Computed values

1. ferroelectric orthorhombic ZrO₂, nitrogen-on-oxygen substitution, at the 4a Wyckoff position with 3 Zr + 1 O neighbours, average distance 2.23 Å: HSE06 (remark: a charge may not be stable; the host's gap may be too narrow; not checked against measurements) (3+/2+) defect level above the top of the valence band 1.76 eV, (3+/2+) defect level below the bottom of the conduction band 3.77 eV, (2+/+) defect level above the top of the valence band 1.81 eV, (2+/+) defect level below the bottom of the conduction band 3.72 eV, (+/0) defect level above the top of the valence band 2.02 eV, (+/0) defect level below the bottom of the conduction band 3.50 eV
2. formation of cyclo[C(CC)CCH(O)CHCHCH]* and H* from cyclo[C(CC)CHCH(O)CHCHCH]* on the Mo(111) facet: r2SCAN+rVV10//rev-vdW-DF2 (remark: not checked against measurements) ΔE of reaction with adsorbates at infinite separation -0.38 eV
3. Σ3 (22-1)/(001)[1-10] asymmetric tilt grain boundary in fluorite NiSi2: r²SCAN (remark: not checked against measurements) W_sep 2.44 J m⁻²
4. pristine surface of amorphous InGaZnO₄, Zn atom (in C2H5Zn; bonded to C, and to 2 O of the surface) of reacted ZnEt2 (split into C2H5Zn (on O) and C2H5 (on In)), adsorbate coverage of 0.86 per nm²: HSE06 ΔSCF on r2SCAN+rVV10 geometries (remark: not checked against measurements; one small patch, and a learned potential made the glass; other products may be lower) core-level Zn 2p3/2 binding-energy shift (relative to Zn bonded to 2 C in gaseous ZnEt2) -1.15 eV